Computed values

When TiMoC (I4₁md, #109) is calculated with optB86b-vdW, the density of states within about 0.4 eV of the Fermi level is 0.667 states/eV per atom.

When Rb₃K₂CuAsP (R3m, #160) is calculated with WC, the formation energy is -0.28 eV per atom.

When the Vac(Cu)× defect in NiAgCu₂ (P4/mmm, #123) (32-atom cell, from the pure elements) is calculated with BLYP (remark: doubtful: it includes the strain energy of another functional's geometry), the formation energy is 0.45 eV.

When Zr substituting for Ti (15-fold site) in Ti3PtO (I4/mcm) (4.17% Zr) is calculated with DFT-HSE06, the density of states within about 0.4 eV of the Fermi level is 0.614 states/eV per atom.